monoclinic Rb2SnCl4 in C2/m; PBEsol; formation energy per atom -1.58 eV per atom
triclinic C12H10Cl2HgN2O4 in P-1; r2SCAN (remark: doubtful: it includes the strain energy of another functional's geometry); formation energy per atom -0.40 eV per atom
La2Rh4FeSb3 in P-4m2; revTPSS (remark: doubtful: it includes the strain energy of another functional's geometry); formation energy per atom -0.74 eV per atom
rhombohedral HfInTe2 in R-3m; r2SCAN; formation energy per atom -0.61 eV per atom
orthorhombic YGeNO2 in I212121; HSE06; formation energy per atom -1.92 eV per atom
tetragonal Ni13CoIr2 in P4/mmm; rev-vdW-DF2 (remark: doubtful: it includes the strain energy of another functional's geometry); formation energy per atom 0.12 eV per atom
tetragonal LaAuAg in I4mm; RPA@r2SCAN (remark: doubtful: it includes the strain energy of another functional's geometry); formation energy per atom -0.46 eV per atom
cubic CoCuBi in F-43m; HSE06 (remark: doubtful: it includes the strain energy of another functional's geometry); formation energy per atom 0.28 eV per atom
monoclinic Pb8Te3SeH8 in C2/m; PET-OMat-S (machine-learned potential); formation energy per atom 0.08 eV per atom
monoclinic Li4SnSiS6 in Cm; HSE06 (remark: doubtful: it includes the strain energy of another functional's geometry); formation energy per atom -1.07 eV per atom
Sc2SeO5 in Aem2; PBEsol (remark: doubtful: it includes the strain energy of another functional's geometry); formation energy per atom -2.49 eV per atom
trigonal FePtF6 in P-31c; r2SCAN; formation energy per atom -1.92 eV per atom
trigonal TiTa3Si2C6 in P3m1; HSE06 (remark: doubtful: it includes the strain energy of another functional's geometry); formation energy per atom -0.07 eV per atom
tetragonal CdCoO2 in P4/mmm; PBEsol; formation energy per atom -0.62 eV per atom
hexagonal Pd2Ga3 in P63/mmc; rev-vdW-DF2; formation energy per atom -0.44 eV per atom
rhombohedral HgIn4As4Se in R3m; PET-OMat-S+D3(BJ) (machine-learned potential); formation energy per atom -0.17 eV per atom